Simulation summary

Crystal	System	Theory	Remark	Shortest bond from adsorbate O to surface Hf [Å]	Largest change in Si-O bond length on adsorption [Å]	Largest change in C-O bond length on adsorption [Å]
SiMe3(OMe) adsorbed on hydroxylated monoclinic HfO2(-111), with 2.3 terminal OH and 2.3 bridging OH per nm²	associative (non-dissociative) adsorption at 0.76 nm⁻²	r2SCAN+rVV10	at best metastable, as a reacted form is lower in r2SCAN+rVV10	2.32	0.070	0.038